First-principles data

[r2SCAN+rVV10] C18H16Cl2N2O10 (space group P-1): mean Bader basin volume (C) = 8.6 Å³, mean Bader basin volume (H) = 5.6 Å³, mean Bader basin volume (O) = 15.8 Å³, mean Bader basin volume (N) = 6.5 Å³, mean Bader basin volume (Cl) = 27.1 Å³